MoTiSi<sub>4</sub> (space group F222) / r2SCAN+SOC / volume: 13.7 A^3/atom
CdLiRbO<sub>2</sub> (space group C2/m), +1% biaxial strain in the (001) plane / DFT (r2SCAN) (remark: without LO-TO splitting) / highest phonon wavenumber at q = 0 (without LO–TO splitting): 500 cm^-1